Calculated properties

amorphous In-Ga-O with In:Ga = 1:5, O atom (neighbours Ga at 1.95 Å (which has 4 O), Ga at 1.98 Å (5 O), Ga at 2.01 Å (5 O), Ga at 2.27 Å (5 O); 3.87 Å from the defect) at an O vacancy (charge +2; the missing O was bonded to 1 In and 2 Ga; nearest metals Ga at 2.4 Å, Ga at 2.6 Å, In at 2.6 Å, In at 3.0 Å and Ga at 3.1 Å)
functional: LAK on r2SCAN geometries
remark: such values missed their lab check; a learned potential made the glass; includes a lasting rearrangement of the glass
¹⁷O quadrupole coupling C_Q (eQV_zz/h): 3.47 MHz
asymmetry parameter η of the electric field gradient tensor: 0.43

amorphous In-Ga-Zn oxide (In:Ga:Zn = 3:1:1), O atom (bonded to 3 In and 1 Ga; 3.17 Å from the defect) at an O vacancy holding two H (charge 0; as two H on metals; the missing O was bonded to 4 In; nearest metals In at 2.1 Å, In at 2.2 Å, In at 2.4 Å, In at 2.6 Å and In at 3.8 Å)
functional: r²SCAN
remark: such values missed their lab check; a learned potential made the glass; the structure isn't a minimum in HSE06; the sign means little, as η is near 1
¹⁷O quadrupole coupling C_Q (eQV_zz/h): -1.71 MHz
asymmetry parameter η of the electric field gradient tensor: 0.99